Formula, System, Theory, Remark, "Al 2p3/2 BE (vs. E_vac of the adsorbate-free surface, one-point calibration to experiment) [eV]"
bare non-crystalline Al2O3, "surface Al atom (bonded to 3 O, and to C of the adsorbate; 0.2 Å below the adsorbate-free surface's top heavy atom) beside reacted AlMe2Cl (split into C2H6Al (on Al and O) and Cl (on Al)), coverage 0.90 × 10¹⁴ cm⁻²", r2SCAN ΔSCF on r2SCAN+rVV10 geometries, "its lab check passed, but had no case like this; one small patch, and a learned potential made the glass; its calibration, in a metal, may not carry over; other products may be lower", 80.32